Simulation summary

the reaction vtms* → Si(CH3)3* + CH2CH* on Cu(111) (vtms: vinyltrimethylsilane, SiC5H12) was studied in harmonic transition-state theory on rev-vdW-DF2 (remark: this method missed its lab check on barriers), where its lg(k_fwd/s⁻¹) at 200 °C equals 2.6, its lg(k_fwd/s⁻¹) at 300 °C equals 4.2, its lg(k_fwd/s⁻¹) at 400 °C equals 5.4, its common logarithm of the rate constant of the back reaction in s⁻¹ per site, at 300 °C and unit coverages equals 7.7 and its log10 of the reactive uptake coefficient per gas-surface collision at T = 300 °C equals -8.2. One H2O molecule in silicon (amorphous, hydrogenated, 10 at.% H, cell formula H₁₂Si₁₀₈) (guest at the transition state in a single cell's bottleneck, centred 0.65 Å from the closest atom of the undisturbed network, shortest nonbonded contact H···H = 1.57 Å) was studied in r²SCAN+rVV10 (remark: a learned potential made the glass; for the intact gas, which may also react with the glass; what the saddle joins is unconfirmed), where its rigid-host harmonic frequency ω of guest mode 7 (in descending order of frequency) equals 350 1/cm and its rigid-host harmonic frequency ω of guest mode 8 (in descending order of frequency) equals 260 1/cm. oxygen incorporated at one Al lattice site 5.7 Å beneath the NiAl(100) surface (Al-terminated) (oxygen relaxes away from the ideal site) was studied in r²SCAN+rVV10 on rescaled rev-vdW-DF2 geometries (remark: the same calculation in rev-vdW-DF2 missed its lab check on pure metals; the clean slab may be magnetic), where its incorporation energy of O in place of Al (vs. gaseous H₂O less H₂ for O, crystalline Al for the removed atom) equals 3.93 eV. the splitting of a free OsOCl₄ molecule into neutral OsOCl₃ and Cl fragments was studied in B2GP-PLYP-D3(BJ)//ωB97X-D3(BJ) (remark: not checked against measurements), where its BDE(0 K) equals 2.52 eV. Within transition-state theory on RPBE//r²SCAN+rVV10, the reaction O-AlMe(OiPr)* + H → O-AlMe(OCMe2)* + H2 (hydrogen abstraction by a radical; following O-H* + AlMe2(OiPr) → O-AlMe(OiPr)* + CH4; the grafted Al is bonded to one O and one OH of the surface) on alpha-cristobalite SiO₂ (101) surface, single silanol coverage 4.9 /nm² (1.63 nm² slab cell) (remark: not checked against measurements) is found to have a log10 of the reaction rate per free site in s⁻¹ from the gas at 1 Torr and 100 °C of 5.2, a log10 of the reaction rate per free site in s⁻¹ from the gas at 1 Torr and 200 °C of 5.2, a log10 of the reaction rate per free site in s⁻¹ from the gas at 1 Torr and 300 °C of 5.3 and a log10 of the reaction rate per free site in s⁻¹ from the gas at 1 Torr and 400 °C of 5.3. W diffusing interstitially in 4H-carborundum (path: the lowest for long-range travel within one plane, charge 0) was studied in HSE06 (remark: not checked against measurements), where its Em equals 3.22 eV. gaseous NiOCl (name: chlorooxonickel) was studied in PBE0-D3(BJ)//ωB97X-D3(BJ) (remark: the doublet is spin-contaminated, so the true gap may differ much), where its E_elec(S = 1/2) − E_elec(S = 3/2) equals 0.32 eV. The reaction Si-CH3 + HF → Si-F + CH4 of one molecule with one Si-CH3 bond in Si₂₇C₁₈O₄₅H₅₄ model of porous organosilicate glass (SiCOH) with two methyls for every three silicon atoms (minimum over the sampled bonds of this type) was studied in PBE0-D3(BJ) on r²SCAN+rVV10 geometries (remark: barely checked against measurements; the glass is a bond-switching model; probably about 0.2 eV too low, to judge by coupled cluster on molecules), where its energy of the activated complex relative to the free gas and the bare glass equals 1.46 eV. CH3 adsorbed on Al-terminated θ-CuAl2(001) precovered with 15.7 Al per nm² (simulation cell of 1.46 nm² in the surface plane) was studied in RPBE//rev-vdW-DF2 (remark: the same calculation in rev-vdW-DF2 missed its lab check on clean surfaces), where its adsorption energy (negative values indicate binding) equals -2.12 eV and its coverage-induced change in adsorption energy from the clean surface (positive if weaker) equals -0.17 eV. Within ωB97M-V//ωB97X-D3(BJ), the gas-phase reaction Ru(C2H5)Cp(CO)2 + SiH(OSiH3)3 → RuHCp(CO)2 + Si(OSiH3)3(CH2CH3) (second reactant: a molecular model of a hydride; surface modeled: silica) (remark: not checked against measurements; DFT didn't confirm the whole path; part of the path wasn't followed, so the barrier may be higher) is found to have a ΔH‡ (298 K, singlet, vs. separated reactants) of 179.6 kJ/mol. Within ωB97M-V/SMD//B3LYP-D4 with no outer waters, [Zn(C₂H₃O₃)(H₂O)₄]⁺ in aqueous solution (octahedral, singlet, ligand bound by 1 alcohol OH and 1 carboxyl O, protonated at coordinated alcohol O; ligand, in any protonation state: glycolate) is found to have a highest occupied MO energy of -10.190 eV, an E_LUMO (possibly a diffuse state) of 0.381 eV, a solvation free energy (continuum model) of -457.1 kJ/mol and a dipole moment (origin at the center of mass) of 21.26 D. P in place of Si at the MoSi₂(110) (tetragonal) / TiN(111) (Ti-terminated) coincidence interface (solute coverage 1 atom per 0.71 nm², 4:9 coincidence cell, 0.1° rotation, TiN strained 0.9% and 0.6%) was studied in PBEsol (remark: not checked against measurements; an idealized interface, with no sites tried inside the TiN), where its solute binding energy at the most stable site relative to a substitutional site in bulk MoSi₂, negative if bound equals -0.61 eV.